Computed values

RbInO₂ [R3̄m] by a calculation of effective masses (r2SCAN on HSE06's structure, without spin-orbit coupling) -> average hole effective mass (r2SCAN) 2.46 mₑ, conduction-band density of states effective mass 0.31 mₑ, smallest principal value of the conduction-band effective mass tensor 0.29 mₑ, maximum directional electron effective mass 0.37 mₑ, splitting between the lowest and next conduction bands at the conduction band minimum 2.96 eV, hole DOS mass 11.12 mₑ